{"compound": "triclinic Sr₄Hf₃IrO₁₂", "space_group": "P1̄", "method": "DFT (r2SCAN)", "relative change in magnetic moment per unit volumetric strain, (dM/M)/(dV/V)": 0.10, "bulk modulus of elasticity [GPa]": 172}
{"compound": "MnIrPdAl", "space_group": "I-4m2", "method": "DFT (r2SCAN)", "relative change in magnetic moment per unit volumetric strain, (dM/M)/(dV/V)": 0.44, "bulk modulus of elasticity [GPa]": 195}
{"compound": "cubic TiFeCo₂", "space_group": "Fm3̄m", "method": "DFT (r2SCAN)", "relative change in magnetic moment per unit volumetric strain, (dM/M)/(dV/V)": 0.74, "bulk modulus of elasticity [GPa]": 179}
{"compound": "tetragonal Ti₃GaN", "space_group": "P4/mbm", "method": "DFT (r2SCAN)", "relative change in magnetic moment per unit volumetric strain, (dM/M)/(dV/V)": 5.70, "bulk modulus of elasticity [GPa]": 173}
{"compound": "tetragonal MgMnRu₄Ga₂", "space_group": "P4/mmm", "method": "DFT (r2SCAN)", "relative change in magnetic moment per unit volumetric strain, (dM/M)/(dV/V)": 1.91, "bulk modulus of elasticity [GPa]": 195}
{"compound": "orthorhombic Y₃CoB₇", "space_group": "Cmcm", "method": "DFT (r2SCAN)", "relative change in magnetic moment per unit volumetric strain, (dM/M)/(dV/V)": 5.59, "bulk modulus of elasticity [GPa]": 157}
{"compound": "tetragonal MgCrSe₂", "space_group": "P4/mmm", "method": "DFT (r2SCAN)", "relative change in magnetic moment per unit volumetric strain, (dM/M)/(dV/V)": 0.22, "bulk modulus of elasticity [GPa]": 73.6}
{"compound": "HfCoIrGa", "space_group": "F-43m", "method": "DFT (r2SCAN)", "relative change in magnetic moment per unit volumetric strain, (dM/M)/(dV/V)": 1.09, "bulk modulus of elasticity [GPa]": 197}
{"compound": "tetragonal CoPt₁₂Sn₃", "space_group": "P4/mmm", "method": "DFT (r2SCAN)", "relative change in magnetic moment per unit volumetric strain, (dM/M)/(dV/V)": 0.28, "bulk modulus of elasticity [GPa]": 226}
{"compound": "tetragonal Hf₂MnFeIr₂Al₂", "space_group": "P4̄m2", "method": "DFT (r2SCAN)", "relative change in magnetic moment per unit volumetric strain, (dM/M)/(dV/V)": 2.04, "bulk modulus of elasticity [GPa]": 157}
{"compound": "tetragonal MoMnAl", "space_group": "I4mm", "method": "DFT (r2SCAN)", "relative change in magnetic moment per unit volumetric strain, (dM/M)/(dV/V)": 1.50, "bulk modulus of elasticity [GPa]": 142}
{"compound": "orthorhombic Er₃FeGe₃", "space_group": "Cmcm", "method": "DFT (r2SCAN)", "remark": "4f moments left out", "relative change in magnetic moment per unit volumetric strain, (dM/M)/(dV/V)": 0.52, "bulk modulus of elasticity [GPa]": 91.3}
{"compound": "tetragonal La₂Co₄AlGe₃", "space_group": "P4̄m2", "method": "DFT (r2SCAN)", "relative change in magnetic moment per unit volumetric strain, (dM/M)/(dV/V)": 3.77, "bulk modulus of elasticity [GPa]": 82.7}
{"compound": "orthorhombic MoCr₅", "space_group": "Cmmm", "method": "DFT (r2SCAN)", "relative change in magnetic moment per unit volumetric strain, (dM/M)/(dV/V)": 2.06, "bulk modulus of elasticity [GPa]": 126}
{"compound": "hexagonal YRu₃Si₂", "space_group": "P6/mmm", "method": "DFT (r2SCAN)", "relative change in magnetic moment per unit volumetric strain, (dM/M)/(dV/V)": 3.37, "bulk modulus of elasticity [GPa]": 192}
{"compound": "La4ZnAl", "space_group": "C2/m", "method": "DFT (r2SCAN)", "relative change in magnetic moment per unit volumetric strain, (dM/M)/(dV/V)": 0.56, "bulk modulus of elasticity [GPa]": 35.4}
{"compound": "trigonal CrMn₃Ga₂C₂", "space_group": "P3m1", "method": "DFT (r2SCAN)", "relative change in magnetic moment per unit volumetric strain, (dM/M)/(dV/V)": 1.15, "bulk modulus of elasticity [GPa]": 136}
{"compound": "hexagonal TiFeGa", "space_group": "P6̄2m", "method": "DFT (r2SCAN)", "relative change in magnetic moment per unit volumetric strain, (dM/M)/(dV/V)": 1.50, "bulk modulus of elasticity [GPa]": 125}
{"compound": "monoclinic Ag₂Mn₂AlS₆", "space_group": "C2/m", "method": "DFT (r2SCAN)", "relative change in magnetic moment per unit volumetric strain, (dM/M)/(dV/V)": 0.25, "bulk modulus of elasticity [GPa]": 52.3}
{"compound": "tetragonal Sr₅Ga₂Sb", "space_group": "I4/mcm", "method": "DFT (r2SCAN)", "relative change in magnetic moment per unit volumetric strain, (dM/M)/(dV/V)": 0.01, "bulk modulus of elasticity [GPa]": 28.6}
{"compound": "rhombohedral Mn₅Co₈Ga₃", "space_group": "R3̄m", "method": "DFT (r2SCAN)", "relative change in magnetic moment per unit volumetric strain, (dM/M)/(dV/V)": 0.78, "bulk modulus of elasticity [GPa]": 173}
{"compound": "orthorhombic CuZrTiSe₄", "space_group": "Imma", "method": "DFT (r2SCAN)", "relative change in magnetic moment per unit volumetric strain, (dM/M)/(dV/V)": 0.95, "bulk modulus of elasticity [GPa]": 75.2}
{"compound": "Ba2GdNbO6", "space_group": "Fm-3m", "method": "DFT (r2SCAN)", "relative change in magnetic moment per unit volumetric strain, (dM/M)/(dV/V)": 0.03, "bulk modulus of elasticity [GPa]": 145}
{"compound": "triclinic AgMnF₅", "space_group": "P1̄", "method": "r2SCAN+U", "relative change in magnetic moment per unit volumetric strain, (dM/M)/(dV/V)": 0.07, "bulk modulus of elasticity [GPa]": 27.1}